Task: estimate the optB88-vdW//rev-vdW-DF2 result for MoO$_2$(CH$_3$)Cl* → MoO$_2$Cl* + CH$_3$* on Mo(110) (remark: the same calculation in rev-vdW-DF2 missed its lab check; the barrier may be too low, as DFT didn't follow the whole path).
Answer: activation barrier relative to the adsorbed reactant 0.35 eV

Q: What does optB88-vdW//rev-vdW-DF2 give for the reaction CH3CCH* → CH3CC* + H* on Ru(0001) (remark: the same calculation in rev-vdW-DF2 missed its lab check)?
A: The activation barrier relative to the adsorbed reactant is 0.68 eV and the apparent activation barrier, referenced to the gas-phase reactant is -2.23 eV.